Compound & System & Functional & Remark & s-orbital spin population in the atom's PAW sphere [electrons] \\
\hline
amorphous InGaZnO4 & H atom (neighbours Zn at 1.82 Å (which has 3 O), In at 1.88 Å (3 O); nearest O at 2.48 and 2.75 Å) at an O vacancy with one H 2.7 Å away (charge 0; as H on metal; the missing O was bonded to 1 In, 1 Ga and 1 Zn; the metals nearest to the vacant site are In at 2.0 Å, Zn at 2.1 Å, Zn at 2.3 Å, Zn at 3.1 Å and In at 3.2 Å) & HSE06 on r2SCAN geometries & a learned potential made the glass; the structure isn't a minimum in HSE06; it may ionize in a larger cell; this form is never the stable one in HSE06 & 0.041 \\